Simulation summary

When initially bare W(110), after adsorbing 1.2 N per nm² (0.85 nm² cell) is calculated with RPBE//r²SCAN+rVV10 (remark: r2SCAN+rVV10 missed its lab check on level shifts), the φ is 4.72 eV and the ΔΦ relative to the unmodified surface is 0.08 eV.
When initially bare Ag(111), after adsorbing 6.9 O per nm² (0.86 nm² cell) is calculated with rev-vdW-DF2//r²SCAN+rVV10 (remark: a rebuilt layer, which a real surface needn't reach; r2SCAN+rVV10 missed its lab check on level shifts), the φ is 5.21 eV and the ΔΦ relative to the unmodified surface is 0.47 eV.
When a free-standing 0.47 nm diameter [100] nanowire of OsSi (Pm-3m) (4 atoms per repeat, as Os2Si2) is calculated with RPBE on rescaled r²SCAN geometries (remark: this method missed its lab check on elements' work functions; run without spin, though it may be magnetic), the electron work function is 4.39 eV.
When an isolated [110] nanowire with a diameter of 0.99 nm, made of AlOs (Pm3̄m, #221) (24 atoms/cell, cell formula Al₁₂Os₁₂) is calculated with DFT (r2SCAN) (remark: this method missed its lab check on elements' work functions; partly reconstructed from the ideal cut), the electron work function is 4.49 eV.
When a freestanding 1.88 nm (101) film of Al₃Hf (I4/mmm, #139) (D0_22, 21-layer slab, both surfaces Al-terminated, cleavage plane 0.90 Å above the next Al plane) is calculated with DFT (r2SCAN) (remark: this method missed its lab check on elements' work functions; partly reconstructed from the ideal cut), the electron work function is 4.18 eV.
When palladium (111) surface, bare before adsorption, with 7.6 × 10¹⁴ Cl atoms/cm² adsorbed (periodic surface cell, 0.79 nm² in area) is calculated with r²SCAN+rVV10 (remark: its electronic state is in doubt; r2SCAN+rVV10's magnetism here may be an artefact; this method missed its lab check on level shifts), the φ is 6.32 eV and the ΔΦ relative to the unmodified surface is 1.07 eV.
When an adlayer of Me-amd on Al/Cu-terminated θ-CuAl2(101) (1.88 nm² cell, Me-amd: N,N'-dimethylacetamidinate) is calculated with rev-vdW-DF2, the φ (coverage 0.5 nm⁻²) is 3.85 eV, the Bader net charge per adsorbed species (mean) at 0.5/nm² is -0.93 e, the φ (coverage 1.1 nm⁻²) is 3.31 eV, the Bader net charge per adsorbed species (mean) at 1.1/nm² is -0.96 e, the φ (coverage 2.1 nm⁻²) is 2.54 eV and the Bader net charge per adsorbed species (mean) at 2.1/nm² is -0.99 e.
We ran RPBE on rescaled r²SCAN geometries on a freestanding 0.71 nm (001) film of Al₃Ru₂ (I4/mmm, #139) (5 atomic layers thick, Al surface and Ru subsurface layers on each side, 1.26 Å apart before relaxation) (remark: this method missed its lab check on elements' work functions) and found that its electron work function is 3.29 eV.
When a freestanding 0.68 nm (112̄0) film of ruthenium (Ru) (P6₃/mmc, #194) (thickness: 5 atomic layers, adsorbate: Cl (ordered, top side only), coverage: 5 atoms/nm²) is calculated with PBEsol on rescaled r²SCAN geometries (remark: this method missed its lab check on elements' work functions), the average work function of the top and bottom surfaces is 4.92 eV.
We ran DFT (r2SCAN) on a free-standing 1.24 nm thick (100) film of CoSi2 (Fm-3m) (9 atomic layers, both faces Si-terminated, with 7.1 O atoms/nm² adsorbed in an ordered layer on the top face) (remark: this method missed its lab check on elements' work functions; magnetic here, unlike the bulk, perhaps spuriously) and found that its average work function of the top and bottom surfaces is 4.88 eV.
We ran r²SCAN on rescaled PBEsol geometries on an isolated [110] nanowire with a diameter of 0.87 nm, made of cobalt (Co) (Fm3̄m, #225) (14 atoms in one repeat length) (remark: this method missed its lab check on elements' work functions) and found that its electron work function is 4.46 eV.
We ran rev-vdW-DF2 on N-covered RuAl(110) surface with Al/Ru termination (atomic N adlayer) (slab area 1.01 × 10⁻¹⁴ cm² per cell) (remark: the surface itself rearranges; may be far too high, as forms that rebuild the surface were set aside) and found that its φ (coverage 14.8 nm⁻²) is 4.67 eV, its Bader net charge per adsorbed species (mean) at 14.8/nm² is -1.59 e, its φ (coverage 15.8 nm⁻²) is 6.04 eV and its Bader net charge per adsorbed species (mean) at 15.8/nm² is -1.09 e.
When NO adsorbed on Ir(100) (slab area 1.19 × 10⁻¹⁴ cm² per cell) is calculated with rev-vdW-DF2, the φ (coverage 6.7 nm⁻²) is 6.31 eV, the Bader net charge per adsorbed species (mean) at 6.7/nm² is -0.38 e, the φ (coverage 8.4 nm⁻²) is 6.02 eV, the Bader net charge per adsorbed species (mean) at 8.4/nm² is -0.35 e, the φ (coverage 10.1 nm⁻²) is 6.00 eV and the Bader net charge per adsorbed species (mean) at 10.1/nm² is -0.35 e.
When initially bare Al(100), after adsorbing 9.4 S per nm² (1.27 nm² cell) is calculated with rev-vdW-DF2//r²SCAN+rVV10 (remark: a rebuilt layer, which a real surface needn't reach; r2SCAN+rVV10 missed its lab check on level shifts), the φ is 4.89 eV and the ΔΦ relative to the unmodified surface is 0.45 eV.
We ran RPBE on rescaled r²SCAN geometries on a freestanding 1.13 nm (112) film of niobium arsenide (NbAs) (I4₁md, #109) (non-symmetric slab, 10 layers of atoms, niobium-terminated upper face decorated with ordered fluorine adatoms at an areal density of 3.2 nm⁻²) (remark: this method missed its lab check on elements' work functions) and found that its average work function of the top and bottom surfaces is 4.27 eV.
When an isolated [100] nanowire with a diameter of 0.92 nm, made of hafnium disilicide (HfSi₂) (Cmcm, #63) (15 atoms/cell, cell formula Hf₅Si₁₀) is calculated with RPBE on rescaled r²SCAN geometries (remark: this method missed its lab check on elements' work functions; partly reconstructed from the ideal cut), the electron work function is 3.83 eV.
We ran DFT (r2SCAN) on an isolated [100] nanowire with a diameter of 0.79 nm, made of rhodium silicide (RhSi) (Pnma, #62) (20 atoms/cell, cell formula Rh₁₀Si₁₀) (remark: this method missed its lab check on elements' work functions; partly reconstructed from the ideal cut; counted from a Fermi level inside its gap) and found that its electron work function is 4.64 eV.
When a freestanding 0.2 nm (112) film of diplatinum silicide (Pt₂Si) (I4/mmm, #139) (number of atomic layers N = 1) is calculated with DFT (r2SCAN) (remark: this method missed its lab check on elements' work functions), the electron work function is 5.68 eV.
When the (010) face of orthorhombic NiSi (Pnma, b shortest), initially bare, with oxygen adsorbed at an areal density of 3.5 atoms nm⁻² (periodic surface cell, 1.13 nm² in area) is calculated with rev-vdW-DF2//r²SCAN+rVV10 (remark: a rebuilt layer, which a real surface needn't reach; the starting surface has a lower form), the φ is 5.28 eV and the ΔΦ relative to the unmodified surface is 0.41 eV.
We ran r²SCAN+rVV10 on gold (100) surface, bare before adsorption, with 8.9 × 10¹⁴ S atoms/cm² adsorbed (periodic surface cell, 1.34 nm² in area) (remark: a rebuilt layer, which a real surface needn't reach; this method missed its lab check on level shifts) and found that its φ is 5.81 eV and its ΔΦ relative to the unmodified surface is 0.68 eV.
When a free-standing 2.98 nm thick (001) film of TiSi2 (Fddd) (with a the shortest axis and c the longest, 14 atomic layers, with 5.1 N atoms/nm² adsorbed in an ordered layer on the top face) is calculated with RPBE on rescaled r²SCAN geometries (remark: this method missed its lab check on elements' work functions), the average work function of the top and bottom surfaces is 3.89 eV.
When an isolated [21̄1̄0] nanowire with a diameter of 0.46 nm, made of Al₃Ni₂ (P3̄m1, #164) (5 atoms/cell, cell formula Al₃Ni₂) is calculated with PBEsol on rescaled r²SCAN geometries (remark: this method missed its lab check on elements' work functions), the electron work function is 4.01 eV.
We ran RPBE//r²SCAN+rVV10 on S-covered TiN(100) at a coverage of 2.8 S atoms/nm², starting from the clean surface (periodic surface cell, 0.71 nm² in area) (remark: a rebuilt layer, which a real surface needn't reach) and found that its φ is 5.60 eV and its ΔΦ relative to the unmodified surface is 2.96 eV.
When a freestanding 1.16 nm (010) film of AlCu₃ (Pmmn, #59) (9 atomic planes, both surfaces terminated by mixed Al-Cu layers, setting with b longer than a) is calculated with DFT (r2SCAN) (remark: this method missed its lab check on elements' work functions), the electron work function is 4.30 eV.
When bare TaN(100) in the cubic structure following oxygen adsorption, 7.8 × 10¹⁴ cm⁻² O added (periodic surface cell, 0.77 nm² in area) is calculated with RPBE//r²SCAN+rVV10 (remark: a rebuilt layer, which a real surface needn't reach; r2SCAN+rVV10's magnetism here may be an artefact; the starting surface has a lower form), the φ is 4.06 eV.